DFT results

(11$\bar{2}$0)-oriented hexagonal lithium zinc antimonide surface / r²SCAN / surface energy 0.5 J m-2
(10$\bar{1}$2)-oriented Ti$_4$AlC$_3$ surface in P6$_3$/mmc, no. 194 / r²SCAN / surface energy 2.4 J m-2